- amorphous InGaZnO4 of low density (4.75 g/cm³), Ga atom (bonded to 4 O; 2.79 Å from the defect) at an O vacancy holding one H (charge +1; as H on metal; the missing O was bonded to 1 In and 2 Ga; nearest metals In at 2.0 Å, Ga at 2.7 Å, Ga at 2.9 Å, Zn at 3.2 Å and Zn at 3.3 Å): LAK on r2SCAN geometries (remark: such values missed their lab check; a learned potential made the glass; includes a lasting rearrangement of the glass) NQCC C_Q for Ga-71 30.8 MHz